DFT results

## Cu₂HgSiSTe₂Se [Cm, no. 8], [001]–[010] shear strain: +3.6%
SOGGA results
minimum optical phonon frequency ω_min at the Γ point (imaginary modes negative): 21.10 cm^-1

## CdSe [R3m, no. 160], under uniaxial strain of -3% in the [11̄00] direction, other dimensions fixed
PBEsol results
minimum optical phonon frequency ω_min at the Γ point (imaginary modes negative): 22.00 cm^-1

## ordered Ge₀.₇₅Si₀.₂₅O₂ [Immm, no. 71]
r2SCAN results
minimum optical phonon frequency ω_min at the Γ point (imaginary modes negative): 181.8 cm^-1
average lattice thermal conductivity at 300 K: 36.19 W/m·K
directionally averaged lattice thermal conductivity at 300 K without isotope scattering: 37.78 W/m·K

## 2H-GaS, uniaxial [112̄0] strain of +2%
rVV10 results
minimum optical phonon frequency ω_min at the Γ point (imaginary modes negative): 23.91 cm^-1

## LaPdCuGa [R3m, no. 160]
PBEsol results
minimum optical phonon frequency ω_min at the Γ point (imaginary modes negative): 69.68 cm^-1
phonon-induced electrical resistivity parallel to the basal plane at 300 K: 25.60 μΩ-cm
ρ_ph(300 K) along c: 101.9 μΩ-cm
EPC constant λ: 0.677
electron MFP at 300 K: 4.073 nm

## ordered Ga₀.₅Al₁.₅NAs [P3m1, no. 156], with the lattice vectors of GaAl₃N₂P₂
HSE06 results
minimum optical phonon frequency ω_min at the Γ point (imaginary modes negative): 45.62 cm^-1

## NaMoCl₆ [R3̄, no. 148], under uniaxial strain of +3% in the [0001] direction, other dimensions fixed
PET-OMat-S (machine-learned potential) results
minimum optical phonon frequency ω_min at the Γ point (imaginary modes negative): 45.52 cm^-1

## Mg2SiGeBi4 [I-4], on the lattice of Mg2SiGeSb4
SG4 results
minimum optical phonon frequency ω_min at the Γ point (imaginary modes negative): -32.89 cm^-1

## cubic perovskite BaMoO₃ [Pm3̄m, no. 221]
PET-MAD-S 1.6 (machine-learned potential) results
minimum optical phonon frequency ω_min at the Γ point (imaginary modes negative): 144.8 cm^-1

## Y₂LuAlO [P4/mmm, no. 123], pressurized to 5 GPa
MACE-MPA-0 (machine-learned potential) results
minimum optical phonon frequency ω_min at the Γ point (imaginary modes negative): 92.19 cm^-1

## GaCl [C2/m, no. 12]
r²SCAN+D3(BJ) results
minimum optical phonon frequency ω_min at the Γ point (imaginary modes negative): 60.82 cm^-1

## ordered Cs₀.₅Li₀.₅I [P4/nmm, no. 129], uniaxial [001] strain of +1.5%
PBEsol results
minimum optical phonon frequency ω_min at the Γ point (imaginary modes negative): 20.67 cm^-1
orientationally averaged electronic relative permittivity ε_r,∞: 3.346
polarization-averaged long-wavelength refractive index: 1.829
optical anisotropy Δn (n_e − n_o): -0.049